First-principles data

orthorhombic ordered Sc2Te0.75Se0.25 (Amm2, no. 38); r²SCAN; average distance between Se and its 9 nearest neighbours: 2.926 Å